ωB97M-V/C-PCM//B3LYP-D4 with no outer waters predicts that the aqueous equilibrium [Co(H2O)6]²⁺ + C4H5NO4²⁻ ⇌ [Co(C4H5NO4)(H2O)3] + 3 H2O (ligand, in any protonation state: iminodiacetate) (remark: the same calculation in ωB97M-V/SMD missed its lab check) has a log stability constant (log₁₀ K) at 25 °C of 28.4.
HSE06 on r²SCAN geometries gives an In atom (neighbours O at 2.04, 2.05, 2.10, 2.24 and 2.32 Å; nearest metal In at 3.06 Å; 2.05 Å from the defect) at an O vacancy (charge +2; the missing O was bonded to 2 In and 1 Ga; nearest metals In at 2.0 Å, In at 2.2 Å, Ga at 2.3 Å, In at 3.6 Å and Zn at 3.8 Å) in amorphous indium gallium zinc oxide with an atomic ratio of In:Ga:Zn = 10:1:1 (remark: such values missed their lab check, which had only other elements; a learned potential made the glass; includes a lasting rearrangement of the glass) a C_Q (e²qQ/h) of ¹¹⁵In of -264 MHz and an EFG tensor asymmetry of 0.61.
r²SCAN on r²SCAN+rVV10 geometries gives a slab model of the cubic ZrO₂ (111) surface (Fm-3m, free-standing, 3 cation layers) (bare slab, symmetry preserved) (remark: not checked against measurements) a polymorph energy of the bulk from which the slab was cut, measured from the monoclinic (P21/c) bulk of 167.6 meV per cation.
hybrid DFT (HSE06) gives a Cu-for-Ti substitution in anatase titania (I4₁/amd, #141) (charge 0, spin 3/2, about C2v symmetry, nucleus: Cu with 6 O at 1.96 to 2.02 Å, part of the defect and with the most spin) (remark: transition-metal guests' couplings missed their lab check; a lower, rearranged state exists; much of the isotropic part may be the PAW potential's error; the orbital term is left out, and may be large) an isotropic ⁶³Cu HFCC of -198 MHz.
LAK predicts that Ru on Si's site in a stack of amorphous SiO2 between Ru(0001) electrodes with 1.1 more O per nm² (2.1 Å from the electrode's outer plane at interface 1, at a site bonded to 4 O, 10.5×10¹³ per cm²) (remark: one site in one model; includes another atom's leaving its site; far spins add noise; not checked against measurements) has a formation energy at the electrode's Fermi level (against hcp Ru and Si) of 4.47 eV.
rev-vdW-DF2//r²SCAN+rVV10 gives the reaction ZrCl3* + F* + SiCl4(g) → ZrCl4* + SiFCl3(g) at a top Zr atom (originally bonded to 6 F) on glassy ZrF₄ (surface unit cell of 1.39 nm²) (remark: not checked against measurements; a state may be metastable; one site of one small amorphous model) a ΔE_rxn for the ligand-uptake step of 0.19 eV.
r²SCAN+rVV10 predicts that a near-interface Ga dangling bond backed by three N, SiO₂ on the polar faces of GaN (0.7 Å into the GaN from interface 1, the Ga face, (0001), of GaN against SiO2, total charge 0, reaction: Ga-H + HF → Ga-F + H2) (remark: one path at one site in one model; the H2 is bound to the site; an end point may not be fully relaxed; more than one step, with one saddle converged; not checked against measurements) has a transition-state energy ETS referenced to the isolated neutral passivated dangling bond and HF(g) of -0.09 eV.
r²SCAN + Boltzmann transport with a constant mean free path gives BaP₂Rh₂ (I4/mmm, #139) (at the r2SCAN equilibrium geometry) (remark: not checked against measurements) a transverse orbital magnetoresistance ratio averaged over three axes for field times mean free path of 100 T nm of 0.93 %, a transverse orbital magnetoresistance ratio averaged over three axes for field times mean free path of 1000 T nm of 32 %, a longitudinal orbital MR ratio [ρ(B) − ρ(0)]/ρ(0) at Bℓ = 100 T nm, three-axis mean of 0.38 % and a longitudinal orbital MR ratio [ρ(B) − ρ(0)]/ρ(0) at Bℓ = 1000 T nm, three-axis mean of 12 %.
scalar-relativistic PBE0 predicts that a free pair of neutral chlorine and niobium atoms (lowest state found, referenced to the free atoms) (remark: not checked against measurements) has an E_int at R = 0.25 Å of 7610.2 eV, an E_int at R = 0.3 Å of 4996.9 eV, an E_int at R = 0.35 Å of 3481.9 eV, an E_int at R = 0.4 Å of 2472.8 eV, an E_int at R = 0.45 Å of 1757.8 eV and an E_int at R = 0.5 Å of 1283.5 eV.
PBE0-D3(BJ)//ωB97X-D3(BJ) gives an intermediate of the gas-phase ligand exchange HfCl4 + Al(N(CH3)2)3 → Hf(N(CH3)2)Cl3 + Al(N(CH3)2)2Cl (singlet spin state, old bonds retained alongside the new) (remark: not checked against measurements) a H(298 K) − ΣH(free reactants, 298 K) of -191.7 kJ/mol.
r²SCAN-D4//PBE0-D3(BJ) predicts that the gas-phase reaction GeH3(OMe) → GeH2(OMe) + H has a bond strength as the dissociation enthalpy at T = 298 K of 332.7 kJ/mol.
CCSD(T)//ωB97X-D3(BJ) gives the ionizing electron–Si(OSiH₃) collision yielding neutral Si, a rearranged SiH₃O cation and 2 free electrons in the gas phase (remark: not checked against measurements) a thermodynamic energy threshold E_thr at 0 K of 11.38 eV.
PBE0-D3(BJ)//ωB97X-D3(BJ) predicts that the gas-phase dissociative electron attachment e⁻ + SiH3(iBu) → SiH2(iBu)⁻ + H (remark: not checked against measurements) has a thermodynamic energy threshold E_thr at 0 K of 2.57 eV.
LAK on r²SCAN geometries predicts that an O atom (bonded to 1 In, 1 Ga and 1 Zn; 2.91 Å from the defect) at interstitial H (charge -1; as H on metal; nearest metals Zn at 1.7 Å, In at 2.0 Å, Zn at 3.0 Å, In at 3.0 Å and Zn at 3.5 Å) in amorphous indium gallium zinc oxide with an atomic ratio of In:Ga:Zn = 2:1:3 (remark: such values missed their lab check; a learned potential made the glass; usually not the lowest form at this charge) has a ¹⁷O NMR quadrupolar coupling parameter C_Q of 4.37 MHz.
rev-vdW-DF2//r²SCAN+rVV10 gives the reaction HfCp(OMe)3 → C8H13HfO3* + H* (by C-H scission; HfCp(OMe)3 = (cyclopentadienyl)trimethoxohafnium) at a full inhibitor layer of acetylacetone (enol) (bound by Hacac → C5H7O2* + ½ H2; 2.7 per nm²) on bare W(110) (1.48 nm² cell) (remark: not checked against measurements) an ETS relative to the separated reactants of 0.96 eV, a barrier height measured from the adsorbed state of 1.51 eV, a shift of the transition-state energy by the inhibitor, inhibited less uninhibited surface, each at its best site of 3.63 eV and a ΔE_rxn (separated reactants → adsorbed products) of 0.35 eV.
LAK on r²SCAN geometries predicts that In-substituted 4H-SiC (P63mc, 2.78% of Si atoms replaced, dopant density 1.3×10²¹ cm⁻³) (neutral dopants periodically arranged on hexagonal sites (4 C neighbors, symmetry 3m), undoped lattice constants from r2SCAN, SOC omitted) (remark: not checked against measurements; another form is close in energy, and other methods may prefer it; its carriers are neither clearly free nor bound; the valence band edge is ill-defined) has a ΔE on doping, lowest split VBM level (minority spin) of -0.205 eV, a minority-spin spectral weight of the lowest VBM sublevel of 57 %, a change in energy with doping of the next-to-lowest level split from the top of the valence band, for minority spin of 0.448 eV and a host VBM character of the second-lowest VBM-derived minority-spin level of 39 %.